Calculated properties

The neutral hydrogen interstitial in ordered CdS0.75Se0.25 (P3m1) (32-atom cell) was studied in PBEsol, where its largest atomic shift in the host crystal equals 0.803 Å. the TaGeC2(10-10) surface (P6_3mc) (11.3 Å film) was studied in r2SCAN+rVV10, where its electronic density of states near the Fermi level (within about 0.2 eV) equals 0.254 states/eV per atom. GeSSe (C2) was studied in PBEsol, where its a-axis length equals 10.88 Å, its cell parameter along the b axis equals 5.774 Å and its c-axis length equals 5.576 Å. A film with its surfaces parallel to the (100) planes of Na2Au3 (about 7 Å thick) was studied in PBE, where its a-axis length equals 5.543 Å, its cell parameter along the b axis equals 8.716 Å, its mean distance to the closest neighbouring atom equals 2.831 Å and its distance between the outermost atomic planes equals 4.782 Å. Within rVV10, an indium atom occupying a tin lattice site in SnCdSeTe (R3m) (1 in 7) is found to have an electronic density of states near the Fermi level (within about 0.4 eV) of 0.220 states/eV per atom. the CuPt-ordered Ga0.5Al0.5As(11-20) surface (8.0 Å film) was studied in PBEsol, where its mean distance to the closest neighbouring atom equals 2.445 Å, its film thickness measured between the outermost atomic centers equals 6.558 Å and its shortest interatomic contact equals 2.431 Å. Within HSE06, Al3PAs2 (C222) is found to have a calculated widest gap in the density of states around EF of 2.018 eV and a calculated HOMO-LUMO gap of 2.018 eV. Within r2SCAN, a neutral O interstitial in LuTlSe2 (R-3m) (28-atom cell) is found to have a largest atomic shift in the host crystal of 1.207 Å. A neutral molybdenum vacancy (site 1 of 2) in ordered W0.25Mo0.75C (Pmm2) (32-atom cell, from the pure elements) was studied in PBE, where its formation enthalpy equals 6.00 eV. Within HSE06@PBE, Al3Ga3As2P4 (Cm) is found to have a calculated band gap of 2.05 eV. A (110) film of NiAl (about 8 Å thick, with Ga for the outermost Al) was studied in PBE, where its electronic density of states near the Fermi level (within about 0.2 eV) equals 0.542 states/eV per atom. the β-antimony tetroxide(001) surface (C2/c) (9.1 Å film) was studied in rSCAN, where its work function φ equals 6.65 eV. Ag substituting for Rh in B2 FeRh (Pm-3m) (1 in 16) was studied in PBEsol, where its a-axis length equals 2.969 Å, its average nearest-neighbor distance at the 8-coordinate dopant site equals 2.613 Å and its change in average atomic volume equals 0.611 %. Within LDA, a free-standing 2D crystal of BiSbSeTe2 (R3m) (2 layers) (remark: doubtful) is found to have an E_vac − E_VBM of 5.14 eV. Within LDA, a film with its surfaces parallel to the (010) planes of titanium disilicide (about 8 Å thick) is found to have an a-axis length of 4.737 Å, a cell parameter along the b axis of 4.843 Å, a mean distance to the closest neighbouring atom of 2.479 Å and a distance between the outermost atomic planes of 7.040 Å. Within r2SCAN, a tin atom occupying an antimony lattice site in MnSbSe2I (C2/m) (16.7% Sn) is found to have an a-axis length of 13.53 Å, a cell parameter along the b axis of 4.035 Å, a c-axis length of 10.22 Å, an average nearest-neighbor distance at the 5-coordinate dopant site of 2.990 Å and a change in average atomic volume of -0.219 %. The (11-20) surface of LiMgH3 (R3c) (9.9 Å film) was studied in LDA (remark: doubtful: it includes the strain energy of another functional's geometry), where its surface energy equals 0.75 J/m2. A neutral germanium vacancy in hafnium germanate (Cmmm) (24-atom cell) was studied in LDA (remark: doubtful: the moment doesn't fit the electron count, so bands are partly filled on this k-mesh), where its M_tot per cell equals 3.3 μB and its highest spin moment of any atom equals 0.722 μB. The (11-20) surface of AgGaO2 (P3m1) (4.7 Å film) was studied in PBEsol, where its E_vac − E_VBM equals 6.18 eV. A tin atom occupying an aluminum lattice site (site 4 of 4) in TiTaAl4 (Amm2) (1 in 24) was studied in PBEsol, where its electronic density of states near the Fermi level (within about 0.4 eV) equals 0.457 states/eV per atom. Within PBEsol, the rutile titanium dioxide(100) surface (4.6 Å film) is found to have a surface energy of 0.78 J/m2. When TiO2 (rutile, P42/mnm) is measured, the mean surface energy is 2.2 J/m² (surface enthalpy). Within PBEsol, a lead atom occupying a gallium lattice site (site 1 of 3) in ordered TiGa0.75Al0.25 (Pmmm) (1 in 12) is found to have an electronic density of states near the Fermi level (within about 0.4 eV) of 0.746 states/eV per atom. A neutral copper vacancy in TiNbCuAl5 (P4/mmm) (32-atom cell, from the pure elements) was studied in r2SCAN, where its formation enthalpy equals 1.16 eV. Within LDA, Cd2SeTe (Pmn21) (remark: doubtful: the gap is so narrow that the bands may be crossed or inverted) is found to have a calculated smallest valence-to-conduction band gap at the same k-point of 0.109 eV.